- La-substituted polar orthorhombic ZrO2 with La on 12.5% of cation sites and 3.12% of the O sites vacant to compensate it, clamped to the polar phase's (111) plane at 0% biaxial strain, in its own lowest orientation, one quasi-random Zr28La4O62 cell: r2SCAN+rVV10 (remark: the best-oriented polar phase is strongly distorted) mean Bader charge on La atoms 2.15 e, mean Bader charge on Zr atoms 2.68 e, mean Bader charge on O atoms -1.35 e